DFT results

V2Mn3Co (space group P4/mmm)
functional: DFT-r2SCAN
shear modulus: 88 GPa
Young's modulus of elasticity: 215 GPa

monoclinic Ta<sub>20</sub>Si<sub>13</sub> (space group No. 15)
functional: DFT-r2SCAN
magnetic moment per atom: 0.00 μB/atom

triclinic LiSrGaAl<sub>2</sub>N<sub>4</sub> (space group No. 2)
functional: DFT-r2SCAN
calculated bandgap: 3.45 eV

chromium aluminum carbide MAX phase, (20-23) facet
functional: DFT-r2SCAN
γ<sub>surf</sub>: 2.16 J m⁻²

triclinic Rb<sub>11</sub>La<sub>8</sub>Ta<sub>12</sub>O<sub>47</sub>(OH) (space group No. 1)
functional: DFT-HSE06
magnetic moment per atom: 0.00 μB/atom

tetragonal SrSnTe<sub>2</sub> (space group No. 123)
functional: DFT-r2SCAN
magnetic moment per atom: 0.00 μB/atom

BaCu2O4 (space group Fmmm)
functional: r²SCAN+U
formation enthalpy: -1.42 eV atom⁻¹

monoclinic HgMnTe<sub>3</sub>O<sub>12</sub> (space group No. 3)
functional: DFT-r2SCAN
largest site-resolved magnetic moment: 2.44 μ_B
μ_0M_s: 0.00 T
energetic preference for ferromagnetism over the lowest-lying alternative ordering: -1 meV per magnetic atom

cubic NaScTi<sub>6</sub>N<sub>8</sub> (space group No. 225)
functional: DFT-r2SCAN
magnetic moment per atom: 0.00 μB/atom

orthorhombic Ca<sub>2</sub>ZrO<sub>4</sub> (space group No. 55)
functional: QSGW with the vertex
vertex-corrected QSGW band gap: 7.22 eV
lowest direct QP bandgap (QSGW incl. vertex correction): 7.22 eV

tetragonal BaTiO3 (space group P4mm)
functional: a search for surface states (r²SCAN)
calculated extent of unoccupied surface states into the band gap: 0.00 eV
calculated intrusion of filled surface bands into the bulk gap: 0.00 eV
calculated portion of the bandgap spanned by surface states: 0.00 eV

orthorhombic CeTaC<sub>2</sub> (space group No. 62)
functional: DFT-r2SCAN
atomic volume: 14.3 Å^3/atom

Zr6Ge2Si9P (space group P-1), (001) surface, slab: large
functional: DFT-r2SCAN
hydrogen adsorption energy calculated with the r²SCAN functional: -0.56 eV
sulfur adsorption energy calculated with the r²SCAN functional: -1.18 eV
hydrogen adsorption energy minus sulfur adsorption energy with the r2SCAN meta-GGA functional: 0.62 eV

Ni2Sc2O7 (space group Fd-3m)
functional: r²SCAN+U
calculated bandgap: 1.01 eV

SrLaFeMoO6 (space group P21)
functional: DFT-r2SCAN
magnetic moment per atom: 0.30 μB/atom

tetragonal LaLu<sub>3</sub>Pa<sub>4</sub>O<sub>16</sub> (space group No. 115)
functional: DFT-HSE06
calculated bandgap: 4.38 eV

tetragonal KPtGa<sub>6</sub> (space group No. 125), (001) facet
functional: DFT-r2SCAN
γ<sub>surf</sub>: 0.32 J m⁻²

monoclinic aluminum orthoborate (space group No. 15)
functional: DFT-r2SCAN
ρ: 3.81 g/cc
decomposition energy (negative if stable): 51 meV atom⁻¹
E<sub>coh</sub> per atom: 6.57 eV atom⁻¹

monoclinic Zn<sub>4</sub>GaAlAs<sub>2</sub>Se<sub>4</sub> (space group No. 3)
functional: DFT-r2SCAN
atomic volume: 22.9 Å^3/atom

trigonal KZr<sub>2</sub>Pt<sub>3</sub>As<sub>3</sub> (space group No. 156)
functional: DFT-r2SCAN
formation enthalpy: -0.91 eV atom⁻¹

rock-salt CaS (space group Fm-3m), (100) surface
functional: r²SCAN+rVV10
valence band maximum below the vacuum level: 5.08 eV

triclinic Hf<sub>4</sub>Zr<sub>16</sub>O<sub>37</sub>S (space group No. 1), compare: mixture
functional: LDA against the same mixture relaxed again
LDA energy relative to the mixture of competing phases: 100 meV atom⁻¹

Ba3BeO4 (space group R-3c)
functional: G₀W₀@r²SCAN
calculated G0W0 band gap: 4.75 eV

rhombohedral Hf<sub>4</sub>Zr<sub>8</sub>C<sub>8</sub>S<sub>5</sub> (space group No. 160), (0001) facet
functional: DFT-r2SCAN
γ<sub>surf</sub>: 0.05 J m⁻²